DFT results

Crystal; Symmetry; Case; Method; Remark; Result
aqueous conversion of [VOF3(H2O)2] (distorted octahedral, singlet) to [VOF3(H2O)] (square pyramidal, singlet); -; balanced by liquid water; LC-ωPBE-D3(BJ)/SMD//B3LYP-D4 with no outer waters; not checked against measurements; standard Gibbs energy change at 25 °C -3.5 kJ mol⁻¹
β-Ga2O3; -; As atom occupying an O lattice site, threefold (two tetrahedral Ga neighbors) O site, charge +1, no free-carrier scattering, 1e20 defects/cm³, averaged over directions; HSE06 (partly with r²SCAN force constants) + T-matrix and Boltzmann transport; the same calculation in r2SCAN missed its lab check on dopants that give free carriers; phonon thermal conductivity at 300 K with the defect's mass mismatch but unchanged force constants 15.4 W/m·K
B-Nb2O5; C2/c; P atom occupying a Nb lattice site; HSE06; -; "nearest-neighbor P-O distance (charge state +4) 1.52 angstrom; P dopant offset from the lattice site at q = +4 0.87 angstrom; nearest-neighbor P-O distance (charge state +2) 1.51 angstrom; P dopant offset from the lattice site at q = +2 0.60 angstrom; nearest-neighbor P-O distance (charge state 0) 1.52 angstrom; P dopant offset from the lattice site at q = 0 0.50 angstrom"
monoclinic HfO2; -; Ti atom occupying a Hf lattice site paired with a C atom occupying an O lattice site, charge +4, at a 3-fold site of O, C1 symmetry; HSE06 at r²SCAN's lattice; -; mean separation of the defect's carbon atom from 2 neighbouring oxygen atoms 1.304 angstrom
carbon adatom on free-standing single-layer 1T-PtSe2; -; -; r²SCAN+rVV10; "depends on the cell's size; the same atoms are lower as another defect; not checked against measurements"; binding energy of the free neutral atom to the sheet (positive if bound) 3.41 eV
AlCl3/α-Al2O3(0001) adsorption system, fluorinated surface with 15.3 bridging fluorine atoms/nm²; -; coverage 0.73 per nm², intact; r²SCAN+rVV10; -; "surface distortion energy 0.06 eV; deformation energy of the adsorbate 0.05 eV; interaction energy between the deformed adsorbate and the deformed surface -0.52 eV; nonlocal dispersion contribution to the adsorption energy -0.29 eV; adsorption ΔZPE 0.02 eV; maximum adsorbate vibrational wavenumber (harmonic approximation) 612 1/cm"
pristine Mo(110); -; "S atom (in CH3S; bonded to C, and to 3 Mo of the surface) of reacted MeSH (split into CH3S (on Mo) and H (on Mo)), coverage 0.89 per nm²"; r²SCAN+rVV10; other products may be lower; "bond length d(S-C) 1.83 angstrom; shortest adsorbate–surface S–Mo distance 2.41 angstrom; longest adsorbate–surface S–Mo bond 2.46 angstrom; z coordinate relative to the highest non-hydrogen atom of the slab without adsorbate 1.8 angstrom"
electron-impact dissociative attachment of VOF3 gas forming VOF2 and F⁻; -; -; ωB97M-V//ωB97X-D3(BJ); not checked against measurements; thermochemical threshold Eth(0 K) 1.42 eV
elementary step H2* + F* → HF* + H* on RuAl(100) with Al termination; -; -; optB88-vdW//rev-vdW-DF2; "the same calculation in rev-vdW-DF2 missed its lab check; the top lies below the separated reactants or products"; barrier height from the separately adsorbed reactants 1.52 eV
Ti-doped t-Hf0.5Zr0.5O2 (P42/nmc, 12.5% Ti on cation sites); -; clamped to the polar phase's (111) plane at 0% biaxial strain, in its own lowest orientation, one quasi-random Hf14Zr14Ti4O64 cell; r²SCAN+rVV10; the tetragonal cell is distorted, and is tetragonal only on average; "unit-cell volume per cation site 33.37 Å³; half the trace of the in-plane stress tensor (tensile positive) 0.5 GPa"
bixbyite In2O3; -; In vacancy paired with a F atom occupying an O lattice site, charge -1, spin 1/2, on the In site with 6 O at a mean 2.19 Å, about C1 symmetry, nucleus: O with 3 In at 2.17 to 2.28 Å, with the most spin; DD-PBE0 on HSE06 geometries; this charge is never the stable one; "isotropic part of the ¹⁷O hyperfine tensor -49.9 MHz; A_dip(¹⁷O) (A∥ = A_iso + 2A_dip) -131 MHz; nuclear quadrupole coupling constant of ¹⁷O -13.4 MHz; Voronoi spin population of the atom 0.897 electrons"
monoclinic ZrO2; P21/c; Ru migration by the interstitial mechanism, path: the lowest for long-range travel within one plane, charge +1; r2SCAN; "a rival form or path lies close; the supercell may bias an open shell's anisotropy; not checked against measurements"; "∂Em/∂ε_biax in the (001) plane, tensile strain positive -63 meV/%; slope of the hopping barrier versus tensile strain for uniaxial loading along [100] 100 meV/%"
FE o-phase HfO2 (Pca2_1) containing substitutional Al (12.5% of cations, filling adjacent bc cation planes in turn) and compensating O vacancies (3.12% of O sites); -; stress-free, Hf28Al4O62 cell, lowest unconstrained path found for polarization reversal in 32 formula units; HSE06 on r²SCAN+rVV10 geometries; -; theoretical bandgap energy (at the transition state) 5.9 eV
anatase TiO2 with 1 In for Ti and 1 Ta for Ti in 8 formula units; -; lowest arrangement found, stress-free, space group P-42m, the ideal anatase cell's axes a ≤ b; LDA; "not checked against measurements; functionals disagree on whether it's polar; its symmetry isn't settled; includes local shifts around the defects"; P_ionic from formal oxidation states 0.0 μC cm⁻²
the reaction Ti(CH3)(NH3)Cl3* → Ti(CH3)(NH2)Cl3* + H* on N/Ti-terminated TiN(100); -; -; harmonic transition-state theory on r²SCAN+rVV10//rev-vdW-DF2; the same calculation in rev-vdW-DF2 missed its lab check on barriers; "log10 k_fwd (s⁻¹) at 200 °C -1.6; log10 k_fwd (s⁻¹) at 300 °C 0.8; log10 k_fwd (s⁻¹) at 400 °C 2.6; log10 kb (s⁻¹ per site, unit coverages) at 300 °C 2.6"
amorphous In-Zn oxide (In:Zn = 1:5); -; "Zn atom (bonded to 4 O; 3.43 Å from the defect) (the lower in shift of 2 such) at an O vacancy holding two H (charge 0; as two H on metals; the missing O was bonded to 3 In; nearest metals In at 2.0 Å, In at 2.3 Å, In at 2.8 Å, Zn at 3.5 Å and Zn at 3.6 Å)"; r2SCAN; "not checked against measurements; a learned potential made the glass; with the core hole its sign may differ"; "ΔEB(Zn 1s, initial state) with respect to the pristine-film Zn average 0.02 eV; Zn 1s binding energy shift in the initial-state approximation, relative to the same atom without the defect 0.31 eV"
TaSi2; P6222; Ni migration by the vacancy mechanism, on Si's site, paired with a vacancy of Si; optB86b-vdW on r²SCAN geometries; "not checked against measurements; activation energies built on it missed their lab check"; "migration barrier Em (∥ [001]) 1.04 eV; upper-bound activation energy for migration in three dimensions 1.07 eV; peak energy of the highest impurity–vacancy exchange step, measured from the most strongly bound impurity–vacancy pair 1.04 eV"
single gas-phase pair of neutral Ga and Kr atoms; -; lowest electronic state found, the interaction energy over the bare nuclei's repulsion; scalar-relativistic r²SCAN; not checked against measurements; "interatomic screening function at 1.2 Å separation 0.00431; interatomic screening function at 1.3 Å separation 0.00319; interatomic screening function at 1.4 Å separation 0.00235; interatomic screening function at 1.5 Å separation 0.00174; interatomic screening function at 1.6 Å separation 0.00128; interatomic screening function at 1.8 Å separation 0.000710"
AlTi2N; P6_3/mmc; H interstitial, under 1 bar of H2, if no compound forms; r²SCAN+rVV10 on rescaled r²SCAN geometries; not checked against measurements; "log10 of the equilibrium concentration of dissolved H in atoms per host atom at 100 °C -3.6; log10 of the equilibrium concentration of dissolved H in atoms per host atom at 400 °C -3.5; log10 of the equilibrium concentration of dissolved H in atoms per host atom at 800 °C -3.5"
Ti-site-substituted SrTiO3 in the perovskite structure (1 Hf per 4 f.u.); -; (001) film at +3% biaxial strain, space group P2, pseudocubic axes a ≤ b, single domain at 0 K and fixed strain; LDA; "the same calculation in r2SCAN+rVV10 missed its lab check; for one orientation of the dopants; the cell is polar, so this may be a frozen ferroelectric's response; its symmetry isn't settled; omits the quantum motion that keeps real SrTiO3 non-polar"; "relative permittivity normal to the film between −1 and +1 MV/cm 95.9; induced polarization along the film normal at E = 1 MV/cm 8.40 μC cm⁻²; ESD (1 MV/cm, field normal to film) 3.35 J/cm³"
reaction of [Co(H2O)6]²⁺ with C4H4O5²⁻ in water to give [Co(C4H4O5)(H2O)3] and 3 H2O; -; ligand, in any protonation state: L-malate; r²SCAN-D4/SMD//B3LYP-D4 with 12 explicit outer waters; "the same calculation in ωB97M-V/SMD missed its lab check; the method's mean absolute error on like measurements is 1.9 log units"; log K for binding at 25 °C 8.6
AlH2Cl* on Al-terminated Al3Ti(110); -; -; RPBE//rev-vdW-DF2; the same calculation in rev-vdW-DF2 missed its lab check on binding energies; "harmonic Gibbs free energy of adsorption at 10 Pa and 200 °C -0.13 eV; harmonic Gibbs free energy of adsorption at 10 Pa and 300 °C 0.12 eV; harmonic Gibbs free energy of adsorption at 10 Pa and 400 °C 0.38 eV"
NiAl(110) in the CsCl structure with 4.3 × 10^14 O atoms/cm², deposited at random and then annealed; -; mean of 2 samples, 93 Å² surface cell; r2SCAN; not checked against measurements; "k∥-conserving fraction of electron reflection 0.36; interband reflection probability of electrons 0.11"
amorphous 3:1:2 indium-gallium-zinc oxide; -; O atom (neighbours Zn at 1.90 Å (which has 4 O), In at 2.05 Å (5 O), In at 2.06 Å (6 O)), defect-free, quenched sample 1, 1 eV broadening, energy scale calibrated to ZnO's measured peak; LAK with a full core hole on r²SCAN geometries; "such values missed their lab check; a learned potential made the glass"; "oxygen K-edge photoabsorption onset (defined by σ reaching 0.25 Mb) 531.60 eV; intensity-weighted mean energy of the O K-edge absorption (528–548 eV) 538.40 eV; O K-edge NEXAFS peak position (1st of 4) 533.6 eV; absorption peak position E_peak at the O K edge (peak 2 of 4) 537.3 eV; energy of the 3rd of 4 peaks in the O K-edge XAS spectrum 539.4 eV; location of the 4th of 4 maxima in the O K-edge absorption cross-section 544.5 eV"